DFT results

| formula | case | theory | remark | segregation energy from a substitutional site in bulk W (negative if bound) [eV] |
|---|---|---|---|---|
| Sn at the Σ3 (112)[11̄0] symmetric tilt grain boundary of bcc W | substituted for the most compressed W atom, one solute atom per 0.74 nm² of grain boundary | DFT-r2SCAN | this method missed its lab check | -0.05 |